Simulation summary

Calculations on the reaction Ru(acac)* → Ru(CH3C(O)CC(CH3)O)* + H* on Al-terminated RuAl(100) (acac: acetylacetonate) with harmonic transition-state theory on RPBE//rev-vdW-DF2 (remark: the barrier may be too low, as DFT didn't follow the whole path) yield a log10 of the forward rate constant in s⁻¹ (200 °C) of 0.0, a log10 of the forward rate constant in s⁻¹ (300 °C) of 2.3, a log10 of the forward rate constant in s⁻¹ (400 °C) of 3.9 and a log10 of the backward rate constant in s⁻¹ (300 °C, per site at unit coverages) of 6.8.
With HSE06 on r2SCAN+rVV10 geometries, we obtain for orthorhombic Pca2_1 Hf0.5Zr0.5O2 with Gd and Ti on 6.25% and 3.12% of the cation sites and compensating V_O on 1.56% of the O sites (stress-free, one quasi-random Zr15Hf14Gd2TiO63 cell, lowest unconstrained path found for polarization reversal in 32 formula units) (remark: 4f levels left out) a computed band gap (at the transition state) of 4.55 eV.
With ωB97M-V/SMD//B3LYP-D4, we obtain for the fifth transition state in the aqueous cleavage of the Si-N bond of SiF3-NHSiH3 (a cluster model of silicon nitride) by NH2O⁻ (3 further explicit waters, etchant at 1 mol/L, associative path; at this point: H transfer) a Si-N Wiberg bond order (bond to the leaving group) of 0.51, an intrinsic atomic orbital charge on the central Si of 1.89 e and an intrinsic atomic orbital charge on the leaving N of -1.08 e.
With r2SCAN on r2SCAN+rVV10 geometries, we obtain for a surface O atom (bonded to H and Si, and to Zr of the adsorbate; 0.1 Å above the adsorbate-free surface's top heavy atom) beside the adsorbed product of the step O-H* + Zr(NEtMe)4 → O-Zr(NEtMe)3* + HNEtMe on α-cristobalite SiO2(101) with 4.9 single silanols per nm² (coverage 0.61 per nm²) (remark: the product may have lower forms) a Bader charge of O (ground state) of -1.47 e and a Bader charge of O (with the core hole, counting its charge) of -0.89 e.
With PBEsol at r2SCAN's lattice, we obtain for interstitial H next to interstitial H in HfSiO4 (space group I41/amd) (charge -2, C2 symmetry, local vibrational mode: the 3rd highest of 4, shared by the defect's H and H) a harmonic wavenumber of 1296 cm-1.
Calculations on interstitial O in amorphous In-Ga-Zn oxide (In:Ga:Zn = 2:1:3) (at a site where it rests at charge 0 as a peroxide ion, with O bonded to Zn at 1.99 Å, Zn at 2.01 Å, Zn at 2.41 Å, and O bonded to Zn at 2.05 Å, Zn at 2.18 Å, In at 2.27 Å) with HSE06 (remark: a learned potential made the glass; not checked against measurements, and a related check on crystals missed; the RPA puts such levels lower in energy; one site in one model; includes a lasting rearrangement of the glass) yield a transition level below conduction band (0/-2) of 0.53 eV.
With HSE06 on r2SCAN+rVV10 geometries, we obtain for monoclinic (P21/c) Hf0.5Zr0.5O2 with Gd on 6.25% of cation sites and F on 3.12% of anion sites (stress-free, one quasi-random Hf15Zr15Gd2O62F2 cell) (remark: not checked against measurements) an energy relative to the polar Pca21 phase of -57.1 meV per formula unit.
With PBEsol, we obtain for Ta_5 cluster adsorbed on Mo(110) (unreacted with the surface) (remark: the same calculation in r2SCAN+rVV10 missed its lab check) an energy of the heaped or upright form less the flat-lying form of 1.50 eV.
Calculations on interstitial O in Al3Y (space group P63/mmc) with PBEsol + defect scattering theory (remark: not checked against measurements) yield a residual resistivity in the dilute limit (averaged over directions) of 37.4 μΩ cm per at.%.
Calculations on HNEtMe adsorbed on a free monolayer of MoS2 (coverage 0.72 per nm², intact) with ωB97M-V//r2SCAN+rVV10 (remark: not checked against measurements) yield an adsorption energy (negative if bound) of -0.46 eV.
With transition-state theory with Eckart tunneling on r2SCAN-D4//ωB97X-D3(BJ), we obtain for gas-phase SiH4 activation by Ir(acac)(CO)2 via oxidative addition to form IrH(SiH3)(acac)(CO)2 (acac: acetylacetonate) (remark: the same calculation in ωB97M-V missed its lab check on rates; may be far slower at low pressure) a log10 of the rate constant in cm³ molecule⁻¹ s⁻¹ (100 °C, high-pressure limit) of -20.8, a log10 of the rate constant in cm³ molecule⁻¹ s⁻¹ (200 °C, high-pressure limit) of -19.2, a log10 of the rate constant in cm³ molecule⁻¹ s⁻¹ (300 °C, high-pressure limit) of -18.0 and a log10 of the rate constant in cm³ molecule⁻¹ s⁻¹ (400 °C, high-pressure limit) of -17.2.
With r2SCAN + spin-orbit coupling + Boltzmann transport with a constant mean free path, we obtain for CoWP (space group Pnma, No. 62) (r2SCAN structure, axes b < a < c) (remark: the same calculation in r2SCAN missed its lab check; the mean Hall coefficient's sign depends on the scattering that is assumed; so anisotropic that a polycrystal's value can lie far from the mean) an ordinary weak-field Hall coefficient at 295 K (negative if electron-like) (field along a) of 2.53 ×10⁻¹⁰ m³/C, an ordinary weak-field Hall coefficient at 295 K (negative if electron-like) (field along b) of -4.37 ×10⁻¹⁰ m³/C, an ordinary weak-field Hall coefficient at 295 K (negative if electron-like) (field along c) of -1.52 ×10⁻¹⁰ m³/C and an ordinary weak-field Hall coefficient at 295 K (negative if electron-like) (averaged over directions) of -1.12 ×10⁻¹⁰ m³/C.
With scalar-relativistic LDA, we obtain for the S–Re pair (neutral atoms, isolated) (lowest electronic state found, relative to the separate atoms) (remark: not checked against measurements; lacks spin-orbit coupling, which matters here) an interaction energy (1 Å apart) of 121.1 eV, an interaction energy (1.1 Å apart) of 74.55 eV, an interaction energy (1.2 Å apart) of 45.98 eV, an interaction energy (1.3 Å apart) of 26.45 eV, an interaction energy (1.4 Å apart) of 13.93 eV and an interaction energy (1.5 Å apart) of 5.903 eV.
With a collision-limit estimate on CCSD(T)//PBE0-D3(BJ), we obtain for the gas-phase reaction VCl3I → VCl3 + I (remark: not checked against measurements; the program warned about an electronic state) a log10 of an upper bound on the high-pressure rate constant in s⁻¹ (200 °C) of -3.8, a log10 of an upper bound on the high-pressure rate constant in s⁻¹ (300 °C) of -0.2 and a log10 of an upper bound on the high-pressure rate constant in s⁻¹ (400 °C) of 2.2.
Calculations on the V_O–V_Ge pair in rutile GeO2 (space group P42/mnm, No. 136) (charge -2, atom: O with 2 Ge at 1.74 to 1.76 Å, 2.0 Å from the defect) with PBEsol ΔSCF on r2SCAN geometries (remark: such values missed their lab check) yield a core-level O 1s binding-energy shift (relative to the perfect crystal) of -2.31 eV.
Calculations on a regular Si-Si bond with added 2 H near the interface of Si4O5N2 on Si(001) (1.0 Å into the Si from interface 1) with HISS (remark: one site in one model; not checked against measurements) yield a binding energy (positive if bound) relative to 2 free H atoms (charge +2 before and after) of 6.02 eV, a binding energy (positive if bound) relative to 2 free H atoms (charge 0 before and after) of 4.70 eV, a binding energy (positive if bound) relative to 2 free H atoms (Fermi level at the VBM of Si) of 4.94 eV, a binding energy (positive if bound) relative to 2 free H atoms (Fermi level at mid-gap of Si) of 4.70 eV and a binding energy (positive if bound) relative to 2 free H atoms (Fermi level at the CBM of Si) of 4.70 eV.